First-principles data

NbCrS4 (space group P-6m2) (+2.4% biaxial strain parallel to (0001)) was studied in rVV10 (remark: doubtful), where its unit cell dimension a equals 3.319 Å, its lattice constant c equals 12.00 Å, its ρ equals 3.962 g/cm3, its mean nearest-neighbor separation equals 2.438 Å, its smallest first-neighbour distance of sulfur equals 2.384 Å and its distance from S to its farthest first-shell neighbor equals 2.492 Å.